DFT results

- trigonal Ni2Al3 (P-3m1, #164), B interstitial migration, resting configuration: B substituting for Ni, displaced Ni atom pushed off its site, maximum-diffusivity direction within the (001) plane, P_B2H6 = P_H2 = 1 bar, dilute solution assumed, no compound formed: RPBE + harmonic transition-state theory on rescaled r2SCAN geometries and vibrations (remark: not checked against measurements; the lowest interstitial has a host atom off its site, which may take a high barrier to reach; in the undisturbed crystal it would dissolve less, bind to vacancies more strongly and perhaps move faster; reaching this path from the most stable site may cost more; beyond the dilute limit, so only a formal value) log10 of the permeability in atoms/(m s) (800 °C) 17.3